First-principles data

## interstitial H near the Al2O3/Al0.25Ga0.75N(0001) interface, 5.0 Å into the Al0.25Ga0.75N from interface 2, the N face, (000-1), of Al0.25Ga0.75N against Al2O3, bonded to 1 N at charge +1, bonded to 1 Al + 2 Ga at charge -1
HSE results
remark: one site in one model; one charge is only metastable; this method missed its lab check; includes rebonding
ε_vert(0→+1) − E_VBM(Al0.25Ga0.75N): 0.10 eV
Franck-Condon shift in the final state of the 0 → +1 charge transition: 3.80 eV
ΔQ (+1/0): 7.2 amu^½ Å